Calculated properties

[hybrid DFT (HSE06)] Mg3ZnC4N8 (C2): energy of mixing from ZnCN2 and MgCN2 in the I-42d structure = 0.464 meV/atom
[hybrid DFT (HSE06)] MgZnC2N4 (I2_12_12_1): energy of mixing from ZnCN2 and MgCN2 in the I-42d structure = 0.211 meV/atom